First-principles data

Compound  System  Method  Remark  Electronic energy of the quartet relative to the doublet [eV]
gaseous Ir(iPr-amd)⁻  doublet, rearranged, anion of: (N,N'-diisopropylacetamidinato)iridium  ωB97M-V//ωB97X-D3(BJ)  a ground state's spin is unsure  0.04